DFT results

According to r2SCAN on HSE06 geometries, an As-on-O substitution in wurtzite ZnO in P63mc (charge +1, spin 1, about C1 symmetry, nucleus: O with 4 Zn at 1.94 to 1.99 Å, 3.3 Å from the atom with the most spin) (remark: in a test radical the isotropic part was over 25% off the all-electron value) has an isotropic ¹⁷O hyperfine coupling a of -13.1 MHz and an axial ¹⁷O hyperfine coupling b (A∥ = a + 2b) of -5.57 MHz. At the HSE06 level, Al on Si's site in HfSiO4 in I41/amd (charge 0, spin 1/2, about Cs symmetry, nucleus: O with 1 Al at 1.82 Å and 2 Hf at 2.20 to 2.35 Å, with the most spin) (remark: a lower, rearranged state exists) shows an isotropic ¹⁷O hyperfine coupling a of -47.6 MHz, an axial ¹⁷O hyperfine coupling b (A∥ = a + 2b) of -125 MHz, a quadrupole coupling eQVzz/h of ¹⁷O of -14.5 MHz, a field-gradient asymmetry η of 0.18, a net spin on the atom (in its Voronoi cell) of 0.844 electrons and a net s spin on the atom (in its PAW sphere) of 0.012 electrons. At the DD-PBE0 on HSE06 geometries level, a Si-on-Hf substitution in HfO2 in Pca21 (charge +1, spin 1/2, about C1 symmetry, nucleus: O with 1 Si at 1.78 Å and 2 Hf at 2.48 to 2.72 Å, with the most spin) (remark: the electron may be partly the host's own) shows an isotropic ¹⁷O hyperfine coupling a of -46.8 MHz, an axial ¹⁷O hyperfine coupling b (A∥ = a + 2b) of -111 MHz, a quadrupole coupling eQVzz/h of ¹⁷O of -10.7 MHz and a net spin on the atom (in its Voronoi cell) of 0.709 electrons. At the r2SCAN on HSE06 geometries level, a vacancy–Si defect pair (Vac_Zn–Si_Ga) in InGaZnO4 in P2/m (Ga and Zn ordered in rows, charge 0, spin 1/2, about C1 symmetry, nucleus: O with 2 Ga at 1.87 to 2.18 Å and 2 Zn at 2.01 to 2.03 Å, 2.54 Å from the atom with the most spin) (remark: this charge is never the stable one; in a test radical the isotropic part was over 25% off the all-electron value) shows an isotropic ¹⁷O hyperfine coupling a of -13.5 MHz and an axial ¹⁷O hyperfine coupling b (A∥ = a + 2b) of -15.6 MHz. According to DD-PBE0 on HSE06 geometries, a Ge-on-Hf substitution in ordered Hf0.5Zr0.5O2 in Pc (polar orthorhombic phase, Hf and Zr in alternate (001) planes, charge +1, spin 1/2, about C1 symmetry, nucleus: O with 2 Hf at 2.01 to 2.24 Å and 1 Zr at 2.15 Å, 2.76 Å from the atom with the most spin) has an isotropic ¹⁷O hyperfine coupling a of -7.42 MHz, an axial ¹⁷O hyperfine coupling b (A∥ = a + 2b) of -7.85 MHz, a quadrupole coupling eQVzz/h of ¹⁷O of 1.64 MHz and a net spin on the atom (in its Voronoi cell) of 0.044 electrons. According to DD-PBE0 on HSE06 geometries, an O vacancy defect in low quartz (SiO2) (charge -1, spin 1/2, about C1 symmetry, nucleus: O with 2 Si at 1.60 to 1.62 Å, 3.74 Å from the atom with the most spin) (remark: a lower, rearranged state exists) has an isotropic ¹⁷O hyperfine coupling a of -8.54 MHz, an axial ¹⁷O hyperfine coupling b (A∥ = a + 2b) of -0.78 MHz, a quadrupole coupling eQVzz/h of ¹⁷O of -5.65 MHz and a net spin on the atom (in its Voronoi cell) of 0.018 electrons. According to r2SCAN on HSE06 geometries, a vacancy of O next to a vacancy of O in alpha-quartz GeO2 in P3121 (charge -1, spin 1/2, about C2 symmetry, nucleus: O with 2 Ge at 1.71 to 1.83 Å, 1.83 Å from the atom with the most spin, mean of 2 alike) (remark: in a test radical the isotropic part was over 25% off the all-electron value) has an isotropic ¹⁷O hyperfine coupling a of 2.26 MHz and an axial ¹⁷O hyperfine coupling b (A∥ = a + 2b) of -3.75 MHz. According to HSE06, an Al vacancy defect in θ-Al2O3 in C2/m (charge +2, spin 3/2, on the Al site with 4 O at a mean 1.77 Å, about C1 symmetry, nucleus: O with 1 O at 1.32 Å and 1 Al at 2.16 Å, 6.36 Å from the atom with the most spin) (remark: a lower, rearranged state exists; the state is in doubt; the ground state is unsure) has an isotropic ¹⁷O hyperfine coupling a of -18.9 MHz, an axial ¹⁷O hyperfine coupling b (A∥ = a + 2b) of -36.1 MHz, a quadrupole coupling eQVzz/h of ¹⁷O of 17.2 MHz, a field-gradient asymmetry η of 0.70, a net spin on the atom (in its Voronoi cell) of 0.633 electrons and a net s spin on the atom (in its PAW sphere) of 0.011 electrons. According to HSE06, Si on In's site next to interstitial O in bixbyite In2O3 in Ia-3 (charge 0, spin 1/2, on the In site with 6 O at a mean 2.19 Å, about C1 symmetry, nucleus: O with 3 In at 2.07 to 2.25 Å and 1 O at 2.09 Å, part of the defect and with the most spin) (remark: this charge is never the stable one) has an isotropic ¹⁷O hyperfine coupling a of -59.7 MHz, an axial ¹⁷O hyperfine coupling b (A∥ = a + 2b) of -110 MHz, a quadrupole coupling eQVzz/h of ¹⁷O of -8.49 MHz, a field-gradient asymmetry η of 0.31, a net spin on the atom (in its Voronoi cell) of 0.687 electrons and a net s spin on the atom (in its PAW sphere) of 0.012 electrons. At the HSE06 level, a P-on-O substitution in rocksalt MgO (charge +2, spin 1/2, about C2 symmetry, nucleus: O with 6 Mg at 2.09 to 2.20 Å, 2.81 Å from the atom with the most spin, mean of 2 alike) (remark: this charge is never the stable one) shows an isotropic ¹⁷O hyperfine coupling a of -15.8 MHz, an axial ¹⁷O hyperfine coupling b (A∥ = a + 2b) of -8.54 MHz, a quadrupole coupling eQVzz/h of ¹⁷O of 1.03 MHz, a field-gradient asymmetry η of 0.71, a net spin on the atom (in its Voronoi cell) of 0.051 electrons and a net s spin on the atom (in its PAW sphere) of 0.002 electrons. According to DD-PBE0 on HSE06 geometries, Fe on Ga's site in β-Ga2O3 in C2/m (charge 0, spin 5/2, on the Ga site with 6 O at a mean 2.00 Å, about Cs symmetry, nucleus: O with 2 Ga at 1.83 Å and 1 Fe at 1.96 Å, 1.96 Å from the atom with the most spin) has an isotropic ¹⁷O hyperfine coupling a of -15.8 MHz, an axial ¹⁷O hyperfine coupling b (A∥ = a + 2b) of -1.96 MHz, a quadrupole coupling eQVzz/h of ¹⁷O of 5.88 MHz and a net spin on the atom (in its Voronoi cell) of 0.107 electrons. According to DD-PBE0 on HSE06 geometries, Cu on Ti's site in rutile TiO2 in P42/mnm (charge +2, spin 5/2, about C1 symmetry, nucleus: O with 2 Ti at 1.90 Å and 1 Cu at 1.95 Å, 1.95 Å from the atom with the most spin) (remark: a lower, rearranged state exists) has an isotropic ¹⁷O hyperfine coupling a of -9.81 MHz, an axial ¹⁷O hyperfine coupling b (A∥ = a + 2b) of -4.58 MHz, a quadrupole coupling eQVzz/h of ¹⁷O of -3.68 MHz and a net spin on the atom (in its Voronoi cell) of 0.144 electrons.